Simulation summary

| compound | space group | case | method | remark | result |
|---|---|---|---|---|---|
| quadruple perovskite Cu3Fe4O12Y | Im-3 | calculated at 300 K | r²SCAN+U | - | 50% thermal conductivity accumulation frequency 66 1/cm; 90% thermal conductivity accumulation frequency 239 1/cm |
| GaInO4Zn | R3m | vanadium at the zinc position, defect formation energy minimized over growth conditions | r²SCAN with HSE06 band edges | further charges may be stable | ΔEf(q = +3) with the Fermi energy at the VBM -7.03 eV; ΔEf(q = +2) with the Fermi energy at the VBM -5.08 eV; ΔEf(q = +1) with the Fermi energy at the VBM -2.69 eV |